Computed values

TiSi2O6 (space group C2), -1.2% uniaxial strain along [010] by MACE-MPA-0 (machine-learned potential) -> V/N 15.1 Å³ per atom
WReO6 (space group P4/mmm) by PBEsol -> mean density of states in a window of roughly ±0.2 eV centred on E_F 0.169 states/eV per atom, modulus of rigidity (Hill average) 129.2 GPa, isotropic Young's modulus in the Voigt–Reuss–Hill (VRH) scheme 331.1 GPa, ν (Hill average) 0.281, longitudinal sound speed in the polycrystalline material 7.720 km s⁻¹, transverse sound velocity v_t of the polycrystalline aggregate 4.260 km s⁻¹
SiSn (space group Pm-3m) by PET-OMAD-S (machine-learned potential) -> ΔE relative to P2/c 166.2 meV per atom
SiO2 (space group P2_13), +1.2% uniaxial strain along [110] by PBEsol (remark: doubtful) -> m_h* (harmonic average over directions) 2.352 mₑ